Computed values

Calculations on the (110) elemental gallium surface [Cmcm, No. 63] (7.9 Å thick film) with DFT-PBEsol yield an average nearest-neighbor distance ⟨dNN⟩ of 2.698 Å, a film thickness (nucleus to nucleus) of 4.841 Å and a minimum atomic pair distance r_min of 2.698 Å. Calculations on the (11-20) surface of In2TeSe [R-3m] (4.2 Å film) with DFT-r2SCAN yield an average nearest-neighbor distance ⟨dNN⟩ of 2.794 Å, a film thickness (nucleus to nucleus) of 2.944 Å and a minimum atomic pair distance r_min of 2.734 Å. With DFT-r2SCAN, we obtain for the (110) surface of Heusler ScPd2Sn [Fm-3m] (9.2 Å film) an average nearest-neighbor distance ⟨dNN⟩ of 2.743 Å, a film thickness (nucleus to nucleus) of 7.089 Å and a minimum atomic pair distance r_min of 2.691 Å. Calculations on a (110) slab of InAl₅ intermetallic [P4/mmm, No. 123] (4.2 Å thick film) with DFT-r2SCAN yield an average nearest-neighbor distance ⟨dNN⟩ of 2.859 Å, a film thickness (nucleus to nucleus) of 2.754 Å and a minimum atomic pair distance r_min of 2.816 Å. With DFT-HSE06, we obtain for the (010) P₄N₆O surface [Pnnm, No. 58] (3.4 Å thick film) an average nearest-neighbor distance ⟨dNN⟩ of 1.545 Å, a film thickness (nucleus to nucleus) of 2.117 Å and a minimum atomic pair distance r_min of 1.495 Å. Calculations on the (001) surface of MgHgO2 [C2/c] (8.0 Å film) with DFT-HSE06 yield an average nearest-neighbor distance ⟨dNN⟩ of 1.998 Å, a film thickness (nucleus to nucleus) of 5.891 Å and a minimum atomic pair distance r_min of 1.981 Å. Calculations on the (001) surface of AgFeO2 [C2/c] (9.9 Å film) with DFT-PBEsol yield an average nearest-neighbor distance ⟨dNN⟩ of 1.933 Å, a film thickness (nucleus to nucleus) of 8.304 Å and a minimum atomic pair distance r_min of 1.834 Å. Calculations on the (112̄0) InAl₂BAs₄ surface [R3m, No. 160] (5.9 Å thick film) with DFT-r2SCAN yield an average nearest-neighbor distance ⟨dNN⟩ of 2.282 Å, a film thickness (nucleus to nucleus) of 4.572 Å and a minimum atomic pair distance r_min of 1.749 Å. With DFT-PBEsol, we obtain for a (001) slab of Cr₂Hf₂C₃ (chromium hafnium carbide) [C2/m, No. 12] (14.5 Å thick film) an average nearest-neighbor distance ⟨dNN⟩ of 2.008 Å, a film thickness (nucleus to nucleus) of 12.78 Å and a minimum atomic pair distance r_min of 1.849 Å. With DFT-r2SCAN, we obtain for the (101̄0) anti-NiAs-type rhodium monoboride surface (11.6 Å thick film) an average nearest-neighbor distance ⟨dNN⟩ of 2.087 Å, a film thickness (nucleus to nucleus) of 10.51 Å and a minimum atomic pair distance r_min of 1.955 Å. Calculations on a (100) slab of Pd₈AgZn₂ intermetallic [C2/m, No. 12] (19.6 Å thick film) with DFT-r2SCAN yield an average nearest-neighbor distance ⟨dNN⟩ of 2.621 Å, a film thickness (nucleus to nucleus) of 18.50 Å and a minimum atomic pair distance r_min of 2.496 Å. Calculations on a (010) slab of NaHgSe (sodium mercury selenide) [C2/m, No. 12] (10.7 Å thick film) with DFT-HSE06 yield an average nearest-neighbor distance ⟨dNN⟩ of 2.604 Å, a film thickness (nucleus to nucleus) of 8.048 Å and a minimum atomic pair distance r_min of 2.466 Å. Calculations on a (010) film of Mg3Ga2Al (about 7 Å thick ({001} on the underlying tetragonal axes), with Cd for the outermost Mg) with DFT-PBEsol yield an average nearest-neighbor distance ⟨dNN⟩ of 2.814 Å, a separation of the outermost nuclei along the surface normal of 4.662 Å and a substituent–host nearest-neighbor distance in the film of 2.808 Å. Calculations on a (100) slab of MoCr₄ intermetallic [I4/m, No. 87] (16.1 Å thick film) with DFT-r2SCAN yield an average nearest-neighbor distance ⟨dNN⟩ of 2.436 Å, a film thickness (nucleus to nucleus) of 15.06 Å and a minimum atomic pair distance r_min of 2.288 Å. Calculations on a (110) slab of Ti₄CoPd intermetallic [P4/mmm, No. 123] (8.5 Å thick film) with DFT-r2SCAN yield an average nearest-neighbor distance ⟨dNN⟩ of 2.581 Å, a film thickness (nucleus to nucleus) of 6.462 Å and a minimum atomic pair distance r_min of 2.468 Å. Calculations on a (110) slab of MgCo₅Ga₄ intermetallic [P4/mmm, No. 123] (6.1 Å thick film) with DFT-PBEsol yield an average nearest-neighbor distance ⟨dNN⟩ of 2.416 Å, a film thickness (nucleus to nucleus) of 4.491 Å and a minimum atomic pair distance r_min of 2.294 Å. Calculations on the (110) surface of MgTaRuIr [F-43m] (11.0 Å film) with DFT-r2SCAN yield an average nearest-neighbor distance ⟨dNN⟩ of 2.625 Å, a film thickness (nucleus to nucleus) of 9.693 Å and a minimum atomic pair distance r_min of 2.559 Å. Calculations on a (110) film of Sr₂Sn₂Bi intermetallic (approximately 9 Å thick, indexed in the ordered unit cell, with In on the outermost Sn sites) with DFT-PBEsol yield an average nearest-neighbor distance ⟨dNN⟩ of 3.153 Å, a separation of the outermost nuclei along the surface normal of 7.124 Å and a substituent–host nearest-neighbor distance in the film of 3.034 Å. Calculations on the (101) surface of V2Fe3Al [P4/mmm] (10.8 Å film) with DFT-PBEsol yield an average nearest-neighbor distance ⟨dNN⟩ of 2.349 Å, a film thickness (nucleus to nucleus) of 9.692 Å and a minimum atomic pair distance r_min of 2.186 Å. With DFT-PBEsol, we obtain for a (100) film of FeIrB (iron iridium boride) (approximately 8 Å thick, indexed in the ordered unit cell, with Mn on the outermost Fe sites) an average nearest-neighbor distance ⟨dNN⟩ of 2.073 Å, a separation of the outermost nuclei along the surface normal of 7.300 Å and a substituent–host nearest-neighbor distance in the film of 2.260 Å. Calculations on a (010) slab of La₂In intermetallic [Pnma, No. 62] (8.3 Å thick film) with DFT-r2SCAN yield an average nearest-neighbor distance ⟨dNN⟩ of 3.328 Å, a film thickness (nucleus to nucleus) of 5.865 Å and a minimum atomic pair distance r_min of 3.172 Å. Calculations on the (001) surface of NaNdO2 [I41/amd] (5.3 Å film) with DFT-PBEsol yield an average nearest-neighbor distance ⟨dNN⟩ of 2.291 Å, a film thickness (nucleus to nucleus) of 2.873 Å and a minimum atomic pair distance r_min of 2.229 Å. Calculations on a (110) slab of TaMoNiAl intermetallic [F4̄3m, No. 216] (6.5 Å thick film) with DFT-r2SCAN yield an average nearest-neighbor distance ⟨dNN⟩ of 2.600 Å, a film thickness (nucleus to nucleus) of 4.478 Å and a minimum atomic pair distance r_min of 2.553 Å. Calculations on a (010) slab of MgZrNi₂ intermetallic [Amm2, No. 38] (5.0 Å thick film) with DFT-r2SCAN yield an average nearest-neighbor distance ⟨dNN⟩ of 2.490 Å, a film thickness (nucleus to nucleus) of 3.556 Å and a minimum atomic pair distance r_min of 2.374 Å.